Calculated properties

crystal & symmetry & system & functional & remark & result \\
\hline
hydroxylated α-Al2O3 (0001) facet with bridge-bonded OH at a surface concentration of 15.3/nm² & - & intact adsorbed Al2Cl6, surface coverage 0.73 nm⁻² & r2SCAN on r2SCAN+rVV10 geometries & partly dissociated, with a bond stretched by over 18% & change in the vacuum energy level from the adsorbate-free to the adsorbate-covered surface 2.72 eV \\
hydrogenated amorphous silicon carbide (SiC:H) with 42% H (modelled as Si40C44H60) & - & reaction Si-CH3 + HBr → Si-Br + CH4 of one molecule with one Si-CH3 bond, at one 1.89 Å bond picked as typical, with the attacked Si bonded to 4 C, and the leaving C to 3 H and 1 Si at angles of 111°, 111° and 112° to the bond & r2SCAN+rVV10 & the glass is a bond-switching model & change in zero-point energy on forming the prereaction complex from the gas-phase molecule and the empty glass 0.06 eV; zero-point energy correction to the transition-state energy relative to the free gas and the empty glass 0.03 eV; change in zero-point energy on reaction, from the free gas and the empty glass to the reacted glass and the free by-product 0.08 eV \\
Ni(acac)2 adsorbed on Al-terminated Ni2Al3(10-11) & - & acac: acetylacetonate & detailed balance with unit sticking on optB88-vdW//rev-vdW-DF2 & the same calculation in rev-vdW-DF2 missed its lab check on binding energies & lg(k_des/s⁻¹) at T = 200 °C -42.2; lg(k_des/s⁻¹) at T = 300 °C -31.5; lg(k_des/s⁻¹) at T = 400 °C -24.0 \\
OH-terminated α-cristobalite SiO2(101) with 4.9 single Si-OH groups per nm² & - & band of the Mo-O stretch of O bonded to Mo and Si (mixed with the Si-O stretch of O bonded to Mo and Si; bend of OH bonded to Si; one mode per cell) at the reacting site before the step O-MoCl4* + BEt3 → O-MoEtCl3* + BEt2Cl (earlier: MoCl5 binds at O-H and loses Cl as HCl), 1.6 nm² per periodic cell & r2SCAN+rVV10 & such values missed their lab check in r2SCAN+rVV10 & vibrational frequency in the harmonic approximation 960 1/cm \\
HfZrO4 & Pc & tantalum-on-hafnium substitution neighboring a hydrogen interstitial, net magnetization 1 μB (q = +1), 0 μB (q = 0), metastable geometry for q = +1 & r2SCAN & one charge is never the lowest (negative U); one vibration describes it poorly; the host also self-traps holes; from an extrapolated curve; such barriers missed their lab check, and real ones can be far lower & non-radiative hole-capture barrier by Marcus theory, starting from charge state 0 0.01 eV \\
clean (10-10) facet of AlN & - & ordered monolayer of the amine C12H27N (R-NH2 → RNH2*, R = dodecyl), packing density 4.32 molecules/nm², 2 per supercell & r2SCAN+rVV10 on rev-vdW-DF2 geometries & this kind of calculation missed its lab check; such changes were mostly too negative; protons moved, so the layer isn't quite the equation's product & work function shift ΔΦ on coating (vacuum-level step, excluding band bending) -0.56 eV \\
one substitutional zirconium atom on the molybdenum sublattice 2.3 Å beneath the Mo/Si-terminated (110) facet of tetragonal-phase MoSi2 & - & - & RPBE on rescaled rev-vdW-DF2 geometries & the same calculation in rev-vdW-DF2 missed its lab check on pure metals & formation energy of substitutional Zr on the Mo site (referenced to the elemental solids) 0.89 eV; energy change on moving the impurity to this site from an equivalent site 4.6 Å below the surface -0.14 eV \\
β-Si3N4(10-10) with NH2 and NH coverages of 4.5 and 4.5 nm⁻² & - & band of the Si-N stretch of NH2 bonded to Si (2 modes per cell) at the reacting site after the step N-H* + Hf(NMe2)4 → N-Hf(NMe2)3* + HNMe2, 1.3 nm² per periodic cell & r2SCAN+rVV10 & such values missed their lab check in r2SCAN+rVV10; the product may have lower forms & min. harmonic freq. in the band 808 1/cm; ω_harm (highest mode of the band) 818 1/cm; ν̃_harm (E ⊥ surface) 816 1/cm; harmonic vibrational frequency (E ∥ surface) 809 1/cm \\
amorphous In-Ga oxide (In:Ga = 2:1) & - & In atom (bonded to 6 O; 3.41 Å from the defect) at an O vacancy holding two H (charge 0; as two H on metals; the missing O was bonded to 2 In and 1 Ga; nearest metals Ga at 1.9 Å, In at 2.0 Å, In at 2.1 Å, In at 3.4 Å and In at 3.8 Å) & r2SCAN & such values missed their lab check, which had only other elements; a learned potential made the glass; the structure isn't a minimum in HSE06; includes a lasting rearrangement of the glass & ¹¹⁵In quadrupolar coupling constant C_Q 322 MHz; η_Q 0.82 \\
In-Zn-O in the amorphous phase (In:Zn at. ratio 1:3) & - & Zn atom (bonded to 4 O; to 5 O without the defect; 1.95 Å from the defect) at an O vacancy (charge +2; the missing O was bonded to 4 Zn; nearest metals Zn at 1.8 Å, Zn at 1.9 Å, Zn at 2.0 Å, Zn at 2.1 Å and Zn at 3.0 Å) & HSE06 on r2SCAN geometries & such values missed their lab check; a learned potential made the glass & electric quadrupole interaction constant C_Q(⁶⁷Zn) -18.6 MHz \\
Si(111), with one OH on each top Si atom & - & ordered monolayer of the aminosilane C16H37NSi (O-H* + R-SiMe2(NMe2) → O-SiMe2R* + HNMe2, R = dodecyl) & BEEF-vdW on rev-vdW-DF2 geometries & this kind of calculation missed its lab check; at one density or more, includes a rearrangement of the surface & optimal packing density among 2.23, 2.61 and 3.13 (lowest energy per molecule) 2.61 molecules/nm² \\
glassy GaF3 & - & ligand transfer F* + Si(CH3)4 → CH3* + SiF(CH3)3, which hands CH3 to a top Ga atom (originally bonded to 5 F), 1.39 nm² slab cell & ωB97M-V//r2SCAN+rVV10 & not checked against measurements; one site of one small amorphous model & binding energy of the reactant on the surface before reaction (negative if bound) -0.54 eV; reaction energy before product desorption, relative to the separated reactants -1.02 eV; overall reaction energy for the lowest-energy surface structure found, separated reactants to separated products -1.32 eV \\
Si vacancy near the Si2N2O/Si(001) interface & - & 9.0 Å into the Si from interface 2, at a site bonded to 4 Si & HSE06 & one site in one model; the defect moves or rebonds away from this site; this method missed its lab check; includes rebonding & vertical charge transition level above the Si VBM (charge -1 → -2) 1.22 eV; reorganisation energy released in charge state -2 after vertical charge transition from -1 0.29 eV; vertical charge transition level above the Si VBM (charge -2 → -1) 0.70 eV; reorganisation energy released in charge state -1 after vertical charge transition from -2 0.23 eV; 1D configuration coordinate offset ΔQ, charge states -1/-2 2.4 amu^½ Å \\
Ru2Al3 & I4/mmm & free-standing 0.36 nm thick (101) film, [1-1-1] transport at 300 K, 6-atomic-layer slab with two Al-terminated surfaces, each cleaved 0.58 Å above the underlying Al layer & r2SCAN & not checked against measurements; partly reconstructed from the ideal cut & Sharvin conductance per width G_Sh/W at a Fermi-level offset of -0.2 eV 2.15 G₀/nm; Sharvin conductance per width G_Sh/W at a Fermi-level offset of -0.1 eV 1.84 G₀/nm; Sharvin conductance per width G_Sh/W at a Fermi-level offset of +0.1 eV 1.43 G₀/nm; Sharvin conductance per width G_Sh/W at a Fermi-level offset of +0.2 eV 1.54 G₀/nm \\
InGaZnO4 & P2/m & zinc antisite on the gallium site neighboring a gallium vacancy, cation-ordered cell, M = 3 μB at charge +1, M = 2 μB at charge 0, metastable structure in charge state +1 & HISS & the same atoms are lower as another defect & mass-weighted lattice relaxation ΔQ between the +1 and 0 charge states 4.22 amu^½ Å; maximum ionic displacement between the +1 and 0 charge states 0.31 Å \\
gaseous AlH(CF3) & - & name: hydrido(trifluoromethyl)aluminium & G0W0@ωB97X-D3(BJ)//ωB97X-D3(BJ) & not checked against measurements & binding energy of occupied level 7, counted from the highest, with levels of like energy grouped 15.4 eV; binding energy of occupied level 8, counted from the highest, with levels of like energy grouped 16.5 eV; binding energy of occupied level 9, counted from the highest, with levels of like energy grouped 19.1 eV; binding energy of occupied level 10, counted from the highest, with levels of like energy grouped 19.6 eV; binding energy of occupied level 11, counted from the highest, with levels of like energy grouped 23.0 eV; binding energy of occupied level 12, counted from the highest, with levels of like energy grouped 37.6 eV \\
rutile GeO2 & P42/mnm & W on Ge's site, charge +1, 1 unpaired electron, no free-carrier scattering, 1e20 defects/cm³, 300 K, relaxation-time approximation & PBEsol (partly with r2SCAN force constants) + T-matrix and Boltzmann transport & the same calculation in r2SCAN missed its lab check on dopants that give free carriers; the defect's scattering is probably a little low; leaves out scattering by the defect's spin or reorientation & 50% accumulation frequency of the lattice thermal conductivity 3.9 THz; phonon mean-free-path threshold below which 50% of heat conduction occurs 42 nm \\
wet-etch step in which aqueous HF2⁻ breaks the Si-Ge bond of the SiGe cluster model SiHF2-GeH3 & - & associative attack at 1 molar etchant, with 3 more water molecules included explicitly & r2SCAN-D4/SMD//B3LYP-D4 & this method missed its lab check & activation free energy from the separated reactants to the first transition state (Si–F bond formation) at 25 °C 21.1 kJ/mol \\
RuAl & Pm-3m & Sc on Al's site, rich limits set by the pure elements or spontaneous vacancies, ignoring other compounds & r2SCAN & not checked against measurements & solution energy of Sc under Ru-rich conditions, relative to bulk Sc -1.07 eV; solution energy of Sc under Al-rich conditions, relative to bulk Sc 0.36 eV \\
V_N near the Si3N4/Al0.25Ga0.75N interface on the polar faces of Al0.25Ga0.75N & - & 1.5 Å into a-Si3N4 from interface 1, where Si3N4 meets the metal-polar (0001) face of Al0.25Ga0.75N, neighbours: 1 Ga, 2 Si & HSE06 & one site in one model; a metastable level; the defect moves or rebonds away from this site; not converged with the cell's size; this method missed its lab check & (0/-1) charge transition level above the a-Si3N4 VBM 1.53 eV; (0/-1) charge transition level below the CBM of amorphous Si3N4 2.91 eV \\
gas-phase proton-transfer reaction NbF5 + CH3CH2OH → Nb(CH3CH2O)F4 + HF & - & - & PBE0-D3(BJ)//ωB97X-D3(BJ) & the same calculation in ωB97M-V missed its lab check on transition metals' reaction enthalpies & Δ_rH(298 K) -1.4 kJ/mol \\
isolated slab of 6 cation layers cleaved from bulk rutile TiO2 (P42/mnm) along the (110) plane & - & 2×1 lateral cell (38 Å²), no adsorbates, 1 substitutional Y at Ti sites and 1 H_i, dopants in cation layer 1 from the surface & one-shot HSE06 on r2SCAN+rVV10 orbitals and geometries & not checked against measurements; one-shot gaps come out too wide in this compound; the k-mesh can miss a band edge & EA (surface nearest the dopants) 3.13 eV; surface electron affinity on the side of the slab furthest from the dopant atoms 4.38 eV; calculated energy gap (counting any surface states) 3.9 eV \\
Nb & Im-3m & Au on Nb's site next to a vacancy of Nb, in the lowest form on its migration path & r2SCAN & the same calculation in PBEsol missed its lab check & minimum principal component of the elastic dipole tensor (positive = expansive) -10.8 eV; middle principal value of the elastic dipole tensor P_ij (positive = expands the crystal) -10.8 eV; largest principal value of the elastic dipole tensor (positive for lattice expansion) -8.5 eV \\
bixbyite In2O3 & Ia-3 & rhenium-on-indium substitution, In sublattice position coordinated by 6 O atoms, mean separation 2.19 Å, total spin magnetization 0 μB (charge state +4), 1 μB (charge state +3) & HSE06 & such barriers missed their lab check, and real ones can be far lower & non-radiative electron-capture barrier by Marcus theory, starting from charge state +4 0.39 eV \\